AFQMC on cohesion (with the RPA's size correction) gives Al<sub>2</sub>GeS [I-42d] a cohesive energy by AFQMC of 4.08 eV per atom and a share of the cohesive energy that comes from correlation of 38 %.